First-principles data

Formula & System & Method & Remark & Core-level Ru 3d5/2 binding-energy shift (relative to the substrate's own line) [eV] \\
\hline
bare RuAl(110) & surface Ru atom (bonded to 6 Al and 4 Ru, and to N of the adsorbate; 0.2 Å above the adsorbate-free surface's top heavy atom) beside intact adsorbed HNMe2, coverage 1.00 per nm² & RPBE ΔSCF on r2SCAN+rVV10 geometries & its lab check passed, but had no case like this & 0.20 \\